Compound  Case  Method  Remark  Average length of the bonds undergoing the stretching vibration [Å]  k_∥ (Cartesian, interatomic, along the bond) [eV/Å²]
clean (2 × 1) Si(001) surface  band of the Si-H stretch of SiH bonded to three Si (one mode per cell) at the reacting site after the step SbH3(g) → SbH2* + H* (at the two atoms of one dimer (bare Si and bare Si)), 2.4 nm² supercell  r²SCAN+rVV10  the product may have lower forms  1.491  16.2